Computed values

crystal & space group & case & theory & remark & result \\
\hline
SrO2 & Pnma & +0.8% biaxial strain in the (001) plane & HSE06+BSE & - & lowest direct exciton binding energy 2.568 eV \\
CoFe$_{4}$NiPd$_{2}$ & I4/mmm, No. 139 & (001) biaxial strain, ε$_{∥}$ = +2.4%, ε$_{⊥}$ = 0 & DFT (r2SCAN) & - & density of states within about 0.2 eV of the Fermi energy 0.863 states/eV per atom; spin polarization near the Fermi level -71.42 %; max. atomic spin moment m$_{s}$ 3.218 μ_B; local orbital moment on the most magnetic species 0.063 μ_B; elastic strain energy 14.69 meV/atom; mean in-plane stress σ$_{∥}$ (positive = tensile) 7.404 GPa \\
scheelite-type BaWO4 & I41/a & started as C2/c & PET-OMAD-S (machine-learned potential) & doubtful: a label or description may not fit the structure that was computed & average volume per atom 17 Å³/atom \\
AlO$_{6}$ScZn$_{3}$ & R3m, No. 160 & at p = 3 GPa & GW (G0W0@r2SCAN) & - & calculated minimum direct band gap 4.223 eV \\
Mn4Pt2CuAg & C222 & +1% biaxial strain in the (001) plane & HISS & doubtful: the result may have an error that comes from the set-up or the analysis & magnetic moment 0.0 μB/atom \\
In$_{2}$KO$_{2}$Tl & Cm, No. 8 & - & DFT (PBEsol) & - & formation energy -0.9 eV per atom \\
HfN$_{4}$TiZr$_{2}$ & Fmmm, No. 69 & - & MACE-MPA-0 (machine-learned potential) & - & Voigt–Reuss–Hill shear modulus 133.1 GPa; Young's modulus (Voigt–Reuss–Hill average) 341.7 GPa; Γ-point frequency of the computational cell's topmost phonon branch 538.1 1/cm; energy relative to the Pmmm ordering -12.50 meV/atom; VRH Poisson's ratio 0.283; polycrystalline longitudinal elastic wave velocity v$_{l}$ 7.247 km/s \\
Si$_{4}$Sn & I-4m2, No. 119 & - & PET-MAD-S 1.6 (machine-learned potential) & - & average volume per atom 23 Å³/atom \\
C7H8O2S & P-1 & - & DD-r2SCANH+SOC & - & calculated band gap 5.4 eV \\
Sc2Pr2PbO7 & I4/mmm, #139 & - & GAM & - & magnetic moment 0.3 μB/atom \\
Br$_{2}$Cs$_{2}$F$_{4}$Hf & C2/m, No. 12 & - & DFT (PBEsol) & - & formation energy -2.9 eV per atom \\
C$_{8}$H$_{10}$ & P2$_{1}$/c, No. 14 & at p = 3 GPa & DSH & - & calculated band gap 6.4 eV \\
C$_{4}$Ge$_{5}$Si$_{7}$ & Pm, No. 6 & at p = 10 GPa & TM & - & density of states within about 0.4 eV of the Fermi energy 0.108 states/eV per atom \\
Fe$_{2}$NbS$_{9}$Sr$_{3}$ & P-3m1, No. 164 & - & DFT-LDA & - & density of states within about 0.4 eV of the Fermi energy 0.677 states/eV per atom; spin polarization near the Fermi level -38.74 %; max. atomic spin moment m$_{s}$ 2.619 μ_B \\
CuPd$_{2}$Pt$_{3}$ & P-3m1, No. 164 & at p = 6 GPa & DFT (r2SCAN) & - & average volume per atom 14 Å³/atom \\
BePbS$_{4}$Zn$_{2}$ & P3m1, No. 156 & - & DFT (PBEsol) & doubtful: the gap is so narrow that the bands may be inverted & hole effective mass (harmonic mean over directions) 0.530 m₀ \\
Mg$_{4}$O$_{7}$Zn$_{3}$ & R-3m, No. 166 & - & MACE-MPA-0+D3(BJ) (machine-learned potential) & - & formation energy -2.3 eV per atom \\
Nb$_{8}$Os & I4/mmm, No. 139 & - & DFT-LDA & - & density of states within about 0.2 eV of the Fermi energy 0.982 states/eV per atom \\
W2Mo2CrC5 & Cm & - & PET-OMat-S (machine-learned potential) & - & bulk modulus B$_{0}$ 348 GPa \\
BaO$_{6}$SrZr$_{2}$ & Amm2, No. 38 & +2% (100) biaxial strain & DFT (PBEsol) & - & elastic strain energy 10.52 meV/atom; mean in-plane stress σ$_{∥}$ (positive = tensile) 5.747 GPa \\
Pb4CdS4Te & I4/m & - & MACE-MPA-0 (machine-learned potential) & - & average volume per atom 28 Å³/atom \\
AgAlCd$_{2}$S$_{4}$ & I-42m, No. 121 & - & DFT (PBEsol) & without LO-TO splitting & highest Γ-point phonon frequency 423 1/cm \\
A-site-ordered perovskite Cu$_{3}$O$_{12}$Sn$_{4}$Sr & - & - & DFT (r2SCAN) & - & VRH Poisson's ratio 0.288; polycrystalline longitudinal elastic wave velocity v$_{l}$ 6.909 km/s; shear sound speed (polycrystalline) 3.767 km/s; Debye characteristic temperature from elastic data 555.0 K \\
CuGaSr & P6$_{3}$/mmc, No. 194 & - & PET-OMAD-S (machine-learned potential) & - & average volume per atom 23 Å³/atom \\